[PBEsol ΔSCF on r2SCAN+rVV10 geometries] ZrO₂(1̄11) (monoclinic, hydroxylated, bridging OH at 4.5 nm⁻²), surface Zr atom (bonded to 6 O, and to Cl of the adsorbate; 1.5 Å below the adsorbate-free surface's top heavy atom) beside reacted SiMe3Cl (split into C3H9Si (on O) and Cl (on Zr)), adsorbed at an areal density of 0.75/nm² (remark: its lab check passed, but had no case like this; other products may be lower; less sure for a transition metal in a compound): Zr 3d5/2 core-level shift with respect to the substrate line = -0.25 eV
[HSE06 ΔSCF on r2SCAN+rVV10 geometries] dried amorphous SiO2, with strained, exposed Si and 1.4 free OH per nm², Zr atom (in Cl3Zr; bonded to 3 Cl, and to O of the surface) of reacted ZrCl4 (split into Cl3Zr (on O) and Cl (on Si)), coverage 0.69 per nm² (remark: not checked against measurements; one small patch, and a learned potential made the glass; the surface is metastable, as it has a lower form; other products may be lower; less sure for a transition metal in a compound): Zr 3d5/2 chemical shift referenced to the zirconium atom bonded to 4 Cl in the free ZrCl₄ molecule = -0.82 eV